Calculated properties

crystal; space group; case; functional; remark; computed widest gap near the Fermi level [eV]; computed gap between filled and empty levels [eV]
HfZr₃O₈; Amm2; -; HSE06@PBE; -; 6.180; 6.180
Sc2InGaO6; R3; neutral In-on-Ga antisite, 40-atom cell; r²SCAN; -; 3.949; 3.949
GaAl3P2Sb2; P-4m2; Sn substituting for P, 1 in 8; LAK; -; 1.152; 0.000
HZO (HfZrO₄); Pban; yttrium incorporated on the zirconium sublattice, 1 in 4; PBEsol; -; 4.194; 0.000
Ge₃Sn₃N₈; C2; neutral nitrogen vacancy defect (site 3 of 4), 28-atom cell; HSE06; -; 1.177; 0.000
GeSi11; P1; As substituting for Si (site 4 of 6), 1 in 33; AM05; doubtful: the k-points may have missed a band edge, or a crossing of bands; 0.547; 0.000
Cu₂ScAlO₄; P2/m; cadmium incorporated on the copper sublattice (4-fold site), 12.5% Cd; PBEsol; -; 1.355; 0.000
SnGe₂O₆; C2/c; -; PBE0+D3(BJ)-ATM; -; 4.965; 4.965